First-principles data

Crystal, Symmetry, Functional, Mean atomic volume [A^3/atom]
tetragonal vanadium gold germanide V2AuGe, "I4/mmm, no. 139", r2SCAN, 15.1
Bi2Fe2O5, Cc, r2SCAN+U+rVV10, 14.1